Calculated properties

Crystal & Space group & Theory & Remark & Result \\
\hline
PdCoO2(01-12) on AlSb(110) & - & r2SCAN+rVV10 & this method failed a lab check: work of separation & work per unit area to separate the interface into two free surfaces 1.82 J m⁻² \\
AlN(10-10)/SiB3(110) heterojunction & - & r2SCAN+rVV10 with HSE06 band edges & - & E_v(AlN) - E_v(SiB3) -2.26 eV; E_c(AlN) - E_c(SiB3) 1.19 eV \\
tetragonal Ta8CoSi3 & #126 & DFT-r2SCAN & - & crystallographic density D_x 13.85 g/cm^3; signed distance to the hull of all other phases (positive above) -11 meV per atom; cohesive energy 7.40 eV atom⁻¹; density of states at the Fermi level 0.75 per eV per atom \\
F-43m AlSb(100) on Cmce P(010) & - & r2SCAN+rVV10 with HSE06 band edges & - & E_v(AlSb) - E_v(P) -0.00345 eV; E_c(AlSb) - E_c(P) 1.16 eV \\